## amorphous InGaZnO4 of low density (5.53 g/cm³), O atom (bonded to 2 In and 1 Ga; to 1 In, 1 Ga and 1 Zn without the defect; 2.45 Å from the defect) at interstitial H (charge +1; as a hydroxyl; nearest metals Zn at 2.6 Å, In at 2.7 Å, In at 2.8 Å, Ga at 3.2 Å and Ga at 3.2 Å)
r²SCAN results
remark: not checked against measurements; a learned potential made the glass; includes a lasting rearrangement of the glass; without the cell's charged background, about 0.2 eV higher per unit of positive charge; with the core hole its sign may differ
initial-state O 1s binding-energy shift (relative to its element's mean in the defect-free film): 0.28 eV
initial-state O 1s binding-energy shift (relative to the same atom without the defect): 0.17 eV